Calculated properties

Crystal	Space group	Case	Functional	Calculated bandgap [eV]
Cr2AgK2RbO8	P-3m1	-	HSE06	3.61
AlBNP	#156	(11$\bar{2}$0) face, 6.3 Å thick film	PBE	1.90
Au	-	(111) film, about 12 Å thick, with Pt for the outermost Au	AM05	0.00
SrGe2	-	(11-20) film, about 8 Å thick	PBE	0.00